## Nb5TaC3 in R3
WC results
computed bandgap energy: 0.0 eV

## ZnMg4O5 in R-3m, (0001) in-plane biaxial strain of +0.8%
PET-OMAD-S (machine-learned potential) results
ΔE vs. the undeformed cell: 1.466 meV per atom
mean in-plane stress (negative in compression): 3.046 GPa